- sapphire (Al2O3), Mo_Al center, charge +2, spin 1/2, about C1 symmetry, nucleus: O with 3 Al at 1.89 to 2.05 Å and 1 Mo at 1.93 Å, 1.93 Å from the atom with the most spin: r2SCAN on HSE06 geometries (remark: in a test radical the isotropic part was over 25% off the all-electron value) isotropic ¹⁷O hyperfine coupling a -8.01 MHz, axial ¹⁷O hyperfine coupling b (A∥ = a + 2b) -11.4 MHz
- monoclinic ZrO2 (P21/c, monoclinic), Vac_O-Nb_Zr, charge -1, spin 1, on the O site with 4 Zr at a mean 2.21 Å, about C1 symmetry, nucleus: O with 2 Zr at 2.01 to 2.09 Å and 1 Nb at 2.14 Å, 2.14 Å from the atom with the most spin: r2SCAN on HSE06 geometries (remark: in a test radical the isotropic part was over 25% off the all-electron value) isotropic ¹⁷O hyperfine coupling a -1.37 MHz, axial ¹⁷O hyperfine coupling b (A∥ = a + 2b) -1.38 MHz
- hexagonal La2O3, Zr_La-Y_La, charge 0, spin 1/2, about Cs symmetry, nucleus: O with 1 Zr at 2.06 Å and 3 La at 2.45 to 2.94 Å, 2.06 Å from the atom with the most spin: PBEsol on HSE06 geometries (remark: this charge is never the stable one) isotropic ¹⁷O hyperfine coupling a -10.6 MHz, axial ¹⁷O hyperfine coupling b (A∥ = a + 2b) -1.18 MHz, quadrupole coupling eQVzz/h of ¹⁷O 0.84 MHz, net spin on the atom (in its Voronoi cell) 0.014 electrons
- ZrSiO4 (I41/amd, tetragonal), P_Si-N_O, charge -1, spin 1/2, about C1 symmetry, nucleus: O with 1 Si at 1.61 Å and 2 Zr at 2.19 to 2.20 Å, 2.2 Å from the atom with the most spin: HSE06 hybrid DFT (remark: this charge is never the stable one) isotropic ¹⁷O hyperfine coupling a 6.54 MHz, axial ¹⁷O hyperfine coupling b (A∥ = a + 2b) -1.68 MHz, net spin on the atom (in its Voronoi cell) 0.040 electrons, net s spin on the atom (in its PAW sphere) -0.001 electrons, net p spin on the atom (in its PAW sphere) 0.001 electrons
- wurtzite ZnO (P63mc), Cr on Zn's site, charge +1, spin 3/2, about Cs symmetry, nucleus: O with 1 Cr at 1.88 Å and 3 Zn at 2.03 to 2.05 Å, 1.88 Å from the atom with the most spin: PBEsol on HSE06 geometries isotropic ¹⁷O hyperfine coupling a 0.24 MHz, axial ¹⁷O hyperfine coupling b (A∥ = a + 2b) 2.98 MHz, quadrupole coupling eQVzz/h of ¹⁷O -1.59 MHz, net spin on the atom (in its Voronoi cell) 0.031 electrons
- ordered Hf0.5Zr0.5O2 (Pc, monoclinic), Mn_Hf center, polar orthorhombic phase, Hf and Zr in alternate (001) planes, charge -1, spin 2, about C1 symmetry, nucleus: O with 2 Zr at 1.97 to 2.09 Å and 1 Mn at 2.12 Å, 2.12 Å from the atom with the most spin: DD-PBE0 on HSE06 geometries isotropic ¹⁷O hyperfine coupling a -13.3 MHz, axial ¹⁷O hyperfine coupling b (A∥ = a + 2b) -2.64 MHz, quadrupole coupling eQVzz/h of ¹⁷O 1.32 MHz, net spin on the atom (in its Voronoi cell) 0.079 electrons
- o-HfO2 (Pca21, orthorhombic), Vac_O-Zr_Hf, charge -1, spin 1/2, on the O site with 4 Hf at a mean 2.18 Å, about C1 symmetry, nucleus: O with 3 Hf at 2.02 to 2.17 Å, 5.48 Å from the atom with the most spin: HSE06 hybrid DFT (remark: the electron may be partly the host's own) isotropic ¹⁷O hyperfine coupling a -6.70 MHz, axial ¹⁷O hyperfine coupling b (A∥ = a + 2b) -0.85 MHz, quadrupole coupling eQVzz/h of ¹⁷O 1.77 MHz, field-gradient asymmetry η 0.59, net spin on the atom (in its Voronoi cell) 0.007 electrons, net s spin on the atom (in its PAW sphere) 0.001 electrons
- bixbyite Y2O3, Vac_O-Ge_Y, charge 0, spin 1/2, on the Y site with 6 O at a mean 2.28 Å, about C1 symmetry, nucleus: O with 1 Ge at 1.92 Å and 3 Y at 2.31 to 2.44 Å, 1.92 Å from the atom with the most spin: HSE06 hybrid DFT (remark: this charge is never the stable one) isotropic ¹⁷O hyperfine coupling a -14.9 MHz, axial ¹⁷O hyperfine coupling b (A∥ = a + 2b) -7.66 MHz, quadrupole coupling eQVzz/h of ¹⁷O -3.18 MHz, field-gradient asymmetry η 0.40, net spin on the atom (in its Voronoi cell) 0.042 electrons, net s spin on the atom (in its PAW sphere) 0.002 electrons
- Si2N2O (Cmc21, orthorhombic), N_O-C_N, charge +1, spin 1/2, about C1 symmetry, nucleus: O with 2 Si at 1.61 to 1.62 Å, 4.95 Å from the atom with the most spin: DD-PBE0 on HSE06 geometries isotropic ¹⁷O hyperfine coupling a -1.01 MHz, axial ¹⁷O hyperfine coupling b (A∥ = a + 2b) -0.18 MHz, quadrupole coupling eQVzz/h of ¹⁷O -5.34 MHz, net spin on the atom (in its Voronoi cell) 0.001 electrons
- MgO (Fm-3m), B on Mg's site next to F on O's site, charge +1, spin 1/2, about Cs symmetry, nucleus: O with 5 Mg at 1.97 to 2.06 Å, 2.77 Å from the atom with the most spin, mean of 2 alike: r2SCAN on HSE06 geometries (remark: in a test radical the isotropic part was over 25% off the all-electron value) isotropic ¹⁷O hyperfine coupling a -43.8 MHz, axial ¹⁷O hyperfine coupling b (A∥ = a + 2b) -5.28 MHz
- alpha-quartz SiO2 (P3221, trigonal), Zr_Si-B_Si, charge 0, spin 1/2, about C1 symmetry, nucleus: O with 1 B at 1.48 Å and 1 Zr at 2.06 Å, with the most spin: r2SCAN on HSE06 geometries (remark: in a test radical the isotropic part was over 25% off the all-electron value) isotropic ¹⁷O hyperfine coupling a -82.3 MHz, axial ¹⁷O hyperfine coupling b (A∥ = a + 2b) -90.9 MHz
- beta-Ga2O3, H_i-Li_Ga, charge 0, spin 1/2, on the Ga site with 4 O at a mean 1.84 Å, about C1 symmetry, nucleus: O with 3 Ga at 1.85 to 2.00 Å, 2.5 Å from the atom with the most spin: DD-PBE0 on HSE06 geometries isotropic ¹⁷O hyperfine coupling a -34.0 MHz, axial ¹⁷O hyperfine coupling b (A∥ = a + 2b) -22.7 MHz, quadrupole coupling eQVzz/h of ¹⁷O 3.43 MHz, net spin on the atom (in its Voronoi cell) 0.128 electrons